Task: estimate the PBEsol+DMFT result for CoPd5 in P-62m (+1.5% biaxial strain in the (10-10) plane).
Answer: calculated band-gap energy 0.00 eV

Task: estimate the SCC-DFTB (tight binding) result for lonsdaleite silicon (+1.5% isotropic strain within the (0001) plane).
Answer: calculated band-gap energy 1.07 eV
Experimentally, unstrained Si (4H, P63/mmc) has an optical gap of 1.2 eV (single crystal).

Task: estimate the LDA result for ZrNi4Zn in F-43m.
Answer: near-Fermi-level density of states (DOS, window half-width ≈ 0.2 eV) 0.578 states/eV per atom

Task: estimate the PET-OMat-S (machine-learned potential) result for AlMn2AgO4 in I-42m (remark: not the ground state).
Answer: cell volume per atom 13.5 Å³/atom

Task: estimate the PBEsol result for gallium monoxide (GaO) in Immm.
Answer: calculated band-gap energy 1.77 eV

Task: estimate the r²SCAN+D3(BJ) result for RbP3 in I4/mcm.
Answer: static dielectric constant κ 6.8

Q: What does PBEsol give for AlGaB2N4 in R3m?
A: The lowest optical-branch frequency at the BZ center (negative for an imaginary mode) is 119.7 1/cm, the mean electronic dielectric constant ε_∞ is 5.122, the n_∞ (orientational average) is 2.263 and the optical birefringence (extraordinary minus ordinary) is 0.001.

Q: What does PBEsol+DMFT give for Ti6As in P-31m?
A: The largest persistent d-electron local moment in the paramagnet is 0.099 Bohr magnetons, the instantaneous d-shell moment (maximum over sites) is 1.672 Bohr magnetons and the quasiparticle mass enhancement 1/Z is 1.264.

Task: estimate the PBEsol result for BaHBrCl in Pm (+1% isotropic strain within the (001) plane).
Answer: calculated min. direct gap 4.979 eV

Q: What does vdW-DF2 give for Ca3SrS4 in P4/mmm (-1.5% strain applied along the [110] axis)?
A: The ΔE vs. the undeformed cell is 1.993 meV/atom and the uniaxial stress (tension positive) is -1.713 GPa.

Task: estimate the rMS-RPBEl result for Sc2Te in P63/mmc.
Answer: cell volume per atom 26.6 Å³/atom

Task: estimate the PBEsol result for PtCaBN in P4/nmm.
Answer: cell volume per atom 13.4 Å³/atom

Q: What does HSE06 give for ScLuGe2O7 in C2?
A: The cell volume per atom is 13.0 Å³/atom.

Q: What does PBEsol give for ilmenite-type calcium stannate?
A: The static dielectric constant κ is 11.0.
In the lab, CaSnO3 (Pnma) shows a static permittivity of 14 (ceramic).

Q: What does MACE-MPA-0 (machine-learned potential) give for TiNiGa in I4mm?
A: The Voigt–Reuss–Hill shear modulus is 51.96 GPa, the Hill-averaged Young's modulus is 138.6 GPa, the elastic tensor component C11 is 166.0 GPa, the elastic tensor component C12 is 118.5 GPa, the elastic tensor component C13 is 123.4 GPa and the elastic tensor component C33 is 194.9 GPa.

Q: What does HISS give for NbHf2Sb in P4/mmm?
A: The lowest optical-branch frequency at the BZ center (negative for an imaginary mode) is 103.9 1/cm.